{"compound": "NbSeF9", "space_group": "R3", "method": "r2SCAN+rVV10", "average Bader charge of Nb [e]": 3.16, "average Bader charge of Se [e]": 2.54, "average Bader charge of F [e]": -0.63}
{"compound": "In2PtRh", "space_group": "P4/mmm", "method": "r2SCAN meta-GGA", "electron occupation of the 4d subshell per rhodium atom": 8.5, "normalized first moment of the occupied Rh 4d projected density of states about E_F [eV]": -2.54, "electron occupation of the 5d subshell per platinum atom": 9.1, "normalized first moment of the occupied Pt 5d projected density of states about E_F [eV]": -3.79, "electron occupation of the 5s subshell per indium atom": 1.0, "normalized first moment of the occupied In 5s projected density of states about E_F [eV]": -7.28}
{"compound": "HfMnFe4", "space_group": "F-43m", "method": "r2SCAN with spin–orbit coupling", "local orbital moment on Hf for spin quantisation along the a axis [μB]": -0.034, "local orbital moment on Mn for spin quantisation along the a axis [μB]": -0.007, "local orbital moment on Fe for spin quantisation along the a axis [μB]": 0.036}
{"compound": "SnPu2Cl8", "space_group": "C2/m", "method": "r2SCAN+rVV10 shifted to the HSE06 gap", "index of refraction at 589 nm for light polarized 42° from the c-axis": 1.87, "refractive index along the b axis at 589 nm": 2.00, "real part of the refractive index at 589 nm with the electric field 40° off the a axis": 2.02}
{"compound": "InZn2", "space_group": "Fd-3m", "method": "r2SCAN meta-GGA", "bare plasma frequency ω_pl [eV]": 10.81, "rms band velocity at the Fermi level [×10⁵ m/s]": 15.3, "ρ_0λ product [×10⁻¹⁶ Ω m²]": 6.65}
{"compound": "MoCrNiRu", "space_group": "Pmmm", "method": "r2SCAN meta-GGA", "largest sphere-integrated spin magnetic moment [μB]": 1.84}
{"compound": "SnAuCu6", "space_group": "P-6m2", "system": "119Sn Mössbauer spectrum", "method": "r2SCAN meta-GGA", "isomer shift (IS) at the Sn site relative to CaSnO3 or SnO2 [mm/s]": 1.62, "Mössbauer quadrupole splitting of tin [mm/s]": 0.01}
{"compound": "MoCs2Br2F4", "space_group": "I4/mmm", "method": "r2SCAN+U+rVV10", "E(VB) − E(VB−1) in the spin channel of the valence-band maximum [eV]": 0.00}